Simulation summary

Compound	Space group	System	Method	Result
URuB4(0 1 0) slab	Cmmm	4.7 Å film	r2SCAN	mean distance to the nearest neighbour 1.988 Å; distance between the film's outermost nuclei 3.508 Å; shortest distance between two atoms 1.741 Å
V3W	Cmcm	(001) surface, 8.5 Å film	r2SCAN	mean distance to the nearest neighbour 2.521 Å; distance between the film's outermost nuclei 6.319 Å; shortest distance between two atoms 2.499 Å
Ga4AlN3P2(1 0 0) slab	C2	11.5 Å film	PBEsol	mean distance to the nearest neighbour 2.004 Å; distance between the film's outermost nuclei 11.45 Å; shortest distance between two atoms 1.845 Å
GdFeO3-type YVO3(1 0 0) slab	-	5.6 Å film	HSE06	mean distance to the nearest neighbour 1.971 Å; distance between the film's outermost nuclei 4.594 Å; shortest distance between two atoms 1.868 Å
Au6Zn8Ga(10-11) slab	R-3	11.9 Å film	r2SCAN	mean distance to the nearest neighbour 2.558 Å; distance between the film's outermost nuclei 10.23 Å; shortest distance between two atoms 2.513 Å
Ir2NiGe4	-	slab model of the (001) surface, about 11 Å thick (on the ordered crystal's own axes), with Co for the outermost Ir	PBEsol	mean distance to the nearest neighbour 2.347 Å; height between the outermost atoms 8.404 Å; distance from a replaced site to the nearest atom of the rest of the film 2.288 Å
Cu2SiSe3(0 1 0) slab	Imm2	11.5 Å film	r2SCAN	mean distance to the nearest neighbour 2.289 Å; distance between the film's outermost nuclei 9.718 Å; shortest distance between two atoms 2.228 Å
Sc5SnBi4	I4/m	(110) surface, 6.6 Å film	r2SCAN	mean distance to the nearest neighbour 2.908 Å; distance between the film's outermost nuclei 5.526 Å; shortest distance between two atoms 2.830 Å
lanthanum diarsenide (LaAs2)	P21/c	(0 0 1) face, 5.1 Å film	HSE06	mean distance to the nearest neighbour 2.656 Å; distance between the film's outermost nuclei 3.343 Å; shortest distance between two atoms 2.504 Å
ZrPd2Ag	P4/mmm	(110) surface, 4.8 Å film	r2SCAN	mean distance to the nearest neighbour 2.674 Å; distance between the film's outermost nuclei 2.793 Å; shortest distance between two atoms 2.630 Å
Cd4HgS5(1 0 0) slab	Imm2	8.3 Å film	HSE06	mean distance to the nearest neighbour 2.487 Å; distance between the film's outermost nuclei 6.652 Å; shortest distance between two atoms 2.466 Å
BaPdAs	-	(11-20) film, about 9 Å thick, with Co for the outermost Pd	PBEsol	mean distance to the nearest neighbour 2.625 Å; height between the outermost atoms 6.491 Å; distance from a replaced site to the nearest atom of the rest of the film 2.252 Å
BaCuBi(11-20) slab	P-6m2	9.3 Å film	r2SCAN	mean distance to the nearest neighbour 2.850 Å; distance between the film's outermost nuclei 7.190 Å; shortest distance between two atoms 2.558 Å
LaRh2P2	P4/nmm	(100) surface, 10.4 Å film	r2SCAN	mean distance to the nearest neighbour 2.465 Å; distance between the film's outermost nuclei 8.926 Å; shortest distance between two atoms 2.275 Å
Ca2MgNi2	Immm	(100) surface, 6.2 Å film	r2SCAN	mean distance to the nearest neighbour 2.607 Å; distance between the film's outermost nuclei 4.369 Å; shortest distance between two atoms 2.244 Å
V5Si(0 1 0) slab	Cmmm	12.2 Å film	r2SCAN	mean distance to the nearest neighbour 2.514 Å; distance between the film's outermost nuclei 10.12 Å; shortest distance between two atoms 2.429 Å
RhCo(10-10) slab	P-3m1	9.0 Å film	PBEsol	mean distance to the nearest neighbour 2.467 Å; distance between the film's outermost nuclei 8.201 Å; shortest distance between two atoms 2.383 Å
AgAuSn(1 1 0) slab	F-43m	9.0 Å film	r2SCAN	mean distance to the nearest neighbour 2.739 Å; distance between the film's outermost nuclei 7.174 Å; shortest distance between two atoms 2.694 Å
CsHgInCl6(11-20) slab	P312	13.5 Å film	HSE06	mean distance to the nearest neighbour 2.558 Å; distance between the film's outermost nuclei 13.59 Å; shortest distance between two atoms 2.333 Å
GaAl2As3(1 0 0) slab	Pmn21	12.1 Å film	HSE06	mean distance to the nearest neighbour 2.441 Å; distance between the film's outermost nuclei 10.52 Å; shortest distance between two atoms 2.422 Å
SrCd2(1 1 0) slab	Imma	4.3 Å film	r2SCAN	mean distance to the nearest neighbour 3.054 Å; distance between the film's outermost nuclei 3.163 Å; shortest distance between two atoms 2.948 Å
IrCo2Al	-	slab model of the (110) surface, about 7 Å thick, with Cu for the outermost Al	PBEsol	mean distance to the nearest neighbour 2.477 Å; height between the outermost atoms 5.496 Å; distance from a replaced site to the nearest atom of the rest of the film 2.503 Å
Pt5Cu2Ga(1 0 0) slab	Pbam	10.7 Å film	r2SCAN	mean distance to the nearest neighbour 2.565 Å; distance between the film's outermost nuclei 9.860 Å; shortest distance between two atoms 2.468 Å
ZrTi4	I4/m	(001) surface, 8.3 Å film	r2SCAN	mean distance to the nearest neighbour 2.769 Å; distance between the film's outermost nuclei 6.406 Å; shortest distance between two atoms 2.737 Å
CdS	P42/mnm	(001) surface, 10.4 Å film	HSE06	mean distance to the nearest neighbour 2.476 Å; distance between the film's outermost nuclei 8.629 Å; shortest distance between two atoms 2.441 Å
Sr3Al2Sn4(0 1 0) slab	C2/m	4.5 Å film	r2SCAN	mean distance to the nearest neighbour 3.026 Å; distance between the film's outermost nuclei 3.258 Å; shortest distance between two atoms 2.791 Å
LaYIrGa	Amm2	(010) surface, 8.3 Å film	r2SCAN	mean distance to the nearest neighbour 2.679 Å; distance between the film's outermost nuclei 6.559 Å; shortest distance between two atoms 2.521 Å
Ta3AsP2(11-20) slab	P-6m2	5.0 Å film	r2SCAN	mean distance to the nearest neighbour 2.525 Å; distance between the film's outermost nuclei 4.134 Å; shortest distance between two atoms 2.497 Å
triiron aluminide (Fe3Al)	P63/mmc	(10-10) face, 8.8 Å film	r2SCAN	mean distance to the nearest neighbour 2.484 Å; distance between the film's outermost nuclei 7.637 Å; shortest distance between two atoms 2.396 Å
MoCS	Cmc21	(010) surface, 5.0 Å film	PBEsol	mean distance to the nearest neighbour 1.878 Å; distance between the film's outermost nuclei 3.636 Å; shortest distance between two atoms 1.775 Å
AgCd2AlSe4(1 0 0) slab	I-42m	6.0 Å film	HSE06	mean distance to the nearest neighbour 2.430 Å; distance between the film's outermost nuclei 6.156 Å; shortest distance between two atoms 2.324 Å
β-PtO2	Pnnm	(100) surface, 13.4 Å film	r2SCAN	mean distance to the nearest neighbour 1.993 Å; distance between the film's outermost nuclei 13.12 Å; shortest distance between two atoms 1.969 Å